Calculated properties

| compound | space group | case | functional | remark | peak τ-scaled power factor σS²/τ at 300 K [×10¹⁰ W/(m K² s)] | peak τ-scaled power factor σS²/τ at 600 K [×10¹⁰ W/(m K² s)] | peak τ-scaled power factor σS²/τ at 900 K [×10¹⁰ W/(m K² s)] |
|---|---|---|---|---|---|---|---|
| BiOSe | I4/mmm | holes in the valence band | r2SCAN + SOC | The undoped crystal's own electrons and holes change the coefficient by 10 μV/K or more up to 10¹⁹ per cm³ at 600 K and up to 10²⁰ at 900 K, and the second set's often at heavier doping and lower temperature too. Those values, of which some even have their sign reversed, hang on the gap, and on giving electrons and holes the same relaxation time. r2SCAN usually makes a gap too narrow. HSE06 gives these bands a gap of 0.86 eV | 48 | 85 | 110 |